Calculated properties

Formula & Space group & System & Theory & Remark & Formation energy [eV] \\
\hline
GeSi₈C₃ & #8 & neutral silicon vacancy defect (site 4 of 8), 36-atom supercell, referenced to the pure elements & SCAN & doubtful: it includes the strain energy of another functional's geometry & 0.67 \\
zeta′-Au₅Sn & - & neutral tin vacancy defect, 24-atom supercell, Au-rich conditions & r2SCAN & - & 0.67 \\
CaZn2P2 & P-3m1 & neutral Ca-on-Zn antisite, 30-atom cell, from the pure elements & revPBE+D3 & doubtful: it includes the strain energy of another functional's geometry & -0.27 \\
In₃GaAs₂Sb₂ & #6 & neutral interstitial indium, 32-atom supercell, referenced to the pure elements & PBEsol & - & 1.08 \\